formula	system	theory	remark	log10 of an upper bound on the high-pressure-limit rate coefficient in cm³ molecule⁻¹ s⁻¹ at 100 °C	log10 of an upper bound on the high-pressure-limit rate coefficient in cm³ molecule⁻¹ s⁻¹ at 200 °C	log10 of an upper bound on the high-pressure-limit rate coefficient in cm³ molecule⁻¹ s⁻¹ at 300 °C	log10 of an upper bound on the high-pressure-limit rate coefficient in cm³ molecule⁻¹ s⁻¹ at 400 °C
gas-phase abstraction SiH(N(CH3)2)3 + Br → SiH(N(CH2)(CH3))(N(CH3)2)2 + HBr	-	collision-limit rate theory on r2SCAN-D4//ωB97X-D3(BJ)	no saddle was found, and the real rate may be far lower	-9.5	-9.5	-9.4	-9.4
GaF₃ + CH₃CH(CH₃)OH → Ga(CH₃CH(CH₃)O)F₂ + HF (protonolysis, gas phase)	-	collision-limit rate theory on CCSD(T)//ωB97X-D3(BJ)	the same calculation in ωB97M-V missed its lab check on rates; no saddle was found, and the real rate may be far lower; the pair may be trapped as a complex	-11.6	-11.4	-11.3	-11.2
gas-phase oxidative addition Rh(EtCp)(CO) + HBr → RhH(EtCp)Br(CO)	-	collision theory for hard spheres 5 Å across	not checked against measurements; no saddle was found, and the real rate may be far lower; may be far slower at low pressure	-9.5	-9.5	-9.4	-9.4
the gas-phase oxidative addition Ir(C2H4)(acac) + HI → IrH(C2H4)(acac)I	acac: acetylacetonate	collision theory for hard spheres 5 Å across	not checked against measurements; no saddle was found, and the real rate may be far lower; may be far slower at low pressure	-9.6	-9.6	-9.5	-9.5
vapor-phase conversion of Ti(CH₃)₃I and Al(CH₃)₃ into Ti(CH₃)₄ and Al(CH₃)₂I by exchange of ligands	-	collision-limit rate theory on PW6B95-D3(BJ)//ωB97X-D3(BJ)	not checked against measurements; no saddle was found, and the real rate may be far lower	-13.8	-12.8	-12.1	-11.7
gas-phase protolysis Ni(tmeda)ClF + HF → Ni(tmeda)F2 + HCl	tmeda: tetramethylethylenediamine	collision-limit rate theory on PW6B95-D3(BJ)//ωB97X-D3(BJ)	the same calculation in ωB97M-V missed its lab check on rates; no saddle was found, and the real rate may be far lower	-17.5	-15.7	-14.5	-13.7
vapor-phase conversion of TiH₃I and BH₃ into TiH₄ and BH₂I by exchange of ligands	-	collision-limit rate theory on PW6B95-D3(BJ)//ωB97X-D3(BJ)	not checked against measurements; no saddle was found, and the real rate may be far lower; the pair may be trapped as a complex	-26.9	-23.2	-20.8	-19.1
vapor-phase conversion of In(CH₃)Cl₂ and Al(CH₃)₃ into In(CH₃)₂Cl and Al(CH₃)₂Cl by exchange of ligands	-	collision theory for hard spheres 5 Å across	not checked against measurements; no saddle was found, and the real rate may be far lower; the pair may be trapped as a complex	-9.5	-9.5	-9.4	-9.4